Task: estimate the DFT-LDA result for SnSiGe2 [P-4m2] (under uniaxial strain of -1% in the [100] direction).
Answer: total energy per atom referenced to zero strain 0.905 meV/atom and applied uniaxial stress (σ > 0 for tension) -1.154 GPa

Task: estimate the Tersoff (force field) result for 4H-SiC ((0001)-plane biaxial strain: -1.2%).
Answer: total energy per atom referenced to zero strain 5.686 meV/atom and average in-plane stress (σxx + σyy)/2 (tensile > 0) -7.469 GPa

Q: What does PET-OMAD-S (machine-learned potential) give for cooperite (PtS) (shear strain of +3.6% between the [110] and [001] directions)?
A: The total energy per atom referenced to zero strain is 1.888 meV/atom and the shear stress is 0.812 GPa.

Q: What does DFT (PBEsol) give for a 2D sheet of ZrMo2O8 (uniaxially strained in-plane by +0.8%, normal to a shortest lattice vector)?
A: The total energy per atom referenced to zero strain is 0.150 meV/atom and the uniaxial stress as force per unit width (positive for tension) is 0.440 N/m.

Task: estimate the GFN1-xTB (tight binding) result for SnSi2Ge3 [P3m1] ((0001)-plane biaxial strain: +2%).
Answer: total energy per atom referenced to zero strain 7.604 meV/atom and average in-plane stress (σxx + σyy)/2 (tensile > 0) 2.416 GPa

Task: estimate the PET-OMAD-S (machine-learned potential) result for Mg3CdO4 [Pm-3m] ((001)-plane biaxial strain: +2%).
Answer: total energy per atom referenced to zero strain 6.521 meV/atom and average in-plane stress (σxx + σyy)/2 (tensile > 0) 4.700 GPa

Task: estimate the DFT-LDA result for Mo2S2SeTe [P3m1] ((0001)-plane biaxial strain: +3%).
Answer: total energy per atom referenced to zero strain 25.59 meV/atom and average in-plane stress (σxx + σyy)/2 (tensile > 0) 6.798 GPa

Q: What does PBE+D3(BJ) give for MoCrO5S [Pm] ((001)-plane biaxial strain: -1.5%)?
A: The total energy per atom referenced to zero strain is 1.963 meV/atom and the average in-plane stress (σxx + σyy)/2 (tensile > 0) is -1.232 GPa.